Simulation summary

With r2SCAN, we obtain for an O atom (bonded to 2 In and 2 Zn; 2.90 Å from the defect) at an O vacancy with one H 2.5 Å away (charge -1; as H on metal; the missing O was bonded to 2 In, 1 Ga and 1 Zn; the metals nearest to the vacant site are In at 1.8 Å, In at 1.9 Å, In at 2.7 Å, In at 3.3 Å and Ga at 3.6 Å) in amorphous In-Ga-Zn-O (In:Ga:Zn = 5:1:3) (remark: not checked against measurements; a learned potential made the glass; it may ionize in a larger cell; metals trap two of the electrons, and in HSE06 such forms are almost never as stable as charge +1; without the cell's charged background, about 0.2 eV higher per unit of positive charge; with the core hole its sign may differ) an initial-state O 1s core-level shift (CLS) from the mean O binding energy in the defect-free film of -0.29 eV and an O 1s BE shift (initial state only, same atom, defective minus pristine) of -0.11 eV.